DFT results

Q: What does HSE06 ΔSCF on r²SCAN geometries give for an In_{Ga}-Li_{i} pair in beta-Ga2O3 (charge +1, on the Ga site with 6 O at 1.94 to 2.07 Å, atom: O with 1 Li at 1.81 Å, 2 Ga at 1.86 to 2.02 Å and 1 In at 2.12 Å, 1.8 Å from the defect) (remark: such values missed their lab check)?
A: The O 1s XPS chemical shift vs. the equivalent site in the defect-free crystal is 0.53 eV and the O 1s core-level shift with respect to the site-averaged pristine bulk value is 0.29 eV.